formula, symmetry, system, theory, result
GaAlSeS, P-3m1, "sheet, 2 layers", HSE06+D3, ⟨dNN⟩ 2.385 Å; distance between the outermost atomic planes 13.01 Å; mean layer spacing 8.350 Å
ZrRuIn, -, "(010)-cut slab, approximately 12 Å in thickness, {001}-oriented in the parent tetragonal frame, gallium in place of the outermost indium", DFT-PBEsol, ⟨dNN⟩ 2.666 Å; distance between the outermost atomic planes 8.999 Å; dNN between a substituted site and the rest of the film 2.568 Å